DFT results

- the gas-phase protolysis Ta(N(CH3)2)5 + CH3OH → Ta(N(CH3)2)4(CH3O) + HN(CH3)2: ωB97X-D3(BJ) Ta–N bond distance (reacting bond, first reactant) 2.02 Å, Ta–N Mayer bond order in the first reactant (reacting bond) 1.10, Ta Hirshfeld charge (first reactant) 0.73 e, bond distance d(H–O) (reactant 2, reacting bond) 0.96 Å, BO_Mayer(H–O) of the reacting bond in reactant 2 0.98